{"compound": "tetragonal PbTiO3", "space_group": "P4mm", "method": "SCAN", "calculated minimum direct band gap [eV]": 3.203}
{"compound": "IGZO (InGaZnO4)", "space_group": "R3m", "observed": "InGaZnO4 (R-3m): band gap = 3.5 eV (single crystal)", "method": "LDA", "calculated minimum direct band gap [eV]": 1.396}
{"compound": "ferroelectric orthorhombic hafnium oxide", "system": "+2% biaxial strain in the (001) plane", "observed": "unstrained HfO2 (phase not stated): smallest direct gap = 5.9 eV", "method": "PBEsol", "calculated minimum direct band gap [eV]": 4.549}
{"compound": "aluminum tantalate (AlTaO4)", "space_group": "Cmc2_1", "method": "HSE06@PBE", "calculated minimum direct band gap [eV]": 5.029}